DFT results

* ordered Mg0.75Hg0.25S (P-43m): r2SCAN ε_elec from r2SCAN 4.62
* ZnHfN2 (P3m1): r2SCAN ε_elec from r2SCAN 7.47
* monoclinic Ba2TiO4: r2SCAN ε_elec from r2SCAN 3.64
* Ba4ZrO6 (R-3c): r2SCAN ε_elec from r2SCAN 4.06
* ordered Sn0.0625Si0.9375S2 (I-4): r2SCAN ε_elec from r2SCAN 4.64
* Mg2InTaO6 (R3): r2SCAN ε_elec from r2SCAN 3.96
* CaGa2Te4 (Cccm): r2SCAN ε_elec from r2SCAN 8.70
* CaY2BeO5 (Pna2_1): r2SCAN ε_elec from r2SCAN 4.06
* Cu2MgIn2S5 (Cm): r2SCAN ε_elec from r2SCAN 7.29
* TiV2O7 (Pa-3): r2SCAN ε_elec from r2SCAN 4.86
* BiInS3 (P2_1/m): r2SCAN ε_elec from r2SCAN 8.98
* Zn4Te3Se (P-43m): r2SCAN ε_elec from r2SCAN 7.53
* Ba4SnS5 (R-3m): r2SCAN ε_elec from r2SCAN 5.50
* Pb3TiO5 (P21/m): r2SCAN ε_elec from r2SCAN 5.82
* Cu2SiS3 (Cc): r2SCAN ε_elec from r2SCAN 7.55
* Ba2ZnSe3 (Pnma): r2SCAN ε_elec from r2SCAN 5.62
* MgSnO3 (R32): r2SCAN ε_elec from r2SCAN 3.65
* scheelite LuVO4: r2SCAN ε_elec from r2SCAN 4.84
* LaGaSe2 (Pm): r2SCAN ε_elec from r2SCAN 12.31
* Tl2CdTe2 (P2_1/c): r2SCAN ε_elec from r2SCAN 11.86
* La2MgO2Se2 (P4_2/nmc): r2SCAN ε_elec from r2SCAN 5.19
* ordered Cd0.5Zn0.5S (P-4m2): r2SCAN ε_elec from r2SCAN 5.49
* La2H4Se (R-3m): r2SCAN ε_elec from r2SCAN 6.55
* Ga8Te12S3 (C2/c): r2SCAN ε_elec from r2SCAN 14.74
* ordered AgIn0.5Ga0.5TeSe (C2): r2SCAN ε_elec from r2SCAN 8.94
* Al2HfO5 (Cmcm): r2SCAN ε_elec from r2SCAN 3.34
* Zn(NO3)2·2H2O (P2_1/c): r2SCAN ε_elec from r2SCAN 2.52
* Cd2TeO5 (C2/c): r2SCAN ε_elec from r2SCAN 4.30
* CaAl2S4 (Imma): r2SCAN ε_elec from r2SCAN 5.33
* Ca3Al2P4 (C2/c): r2SCAN ε_elec from r2SCAN 7.68
* Ag2HgGeSe4 (I-4): r2SCAN ε_elec from r2SCAN 10.84
* Sr4Hf3GeO12 (P-1): r2SCAN ε_elec from r2SCAN 4.08